Ag1 Au1 Ca1 Y1 in F-43m, neutral antisite Ag on the Au sublattice, 32-atom cell by BLYP → DOS within ~0.4 eV of E_F 0.686 states/eV per atom
Co1 Pt4 (110) surface in I4/m, 4.3 Å film by r²SCAN → work function 5.52 eV
PtTe2 in P-3m1, Sb substituting for Te, 1 in 18 by HSE → DOS within ~0.4 eV of E_F 0.263 states/eV per atom
Al8 N7 P1 in Cm, neutral missing N atom (site 6 of 7), 32-atom cell by LDA (remark: doubtful: the moment doesn't fit the electron count, so bands are partly filled on this k-mesh) → net magnetic moment of the simulation cell (spin only) 0.740 μ_B, maximum local spin moment 0.305 μ_B